1. gaseous Fe(hfac)3, hfac: hexafluoroacetylacetonato: r2SCAN-D4//PBE0-D3(BJ) (remark: a ground state's spin is unsure) energy of the doublet relative to the sextet 10.6 kJ/mol, energy of the quartet relative to the sextet 52.3 kJ/mol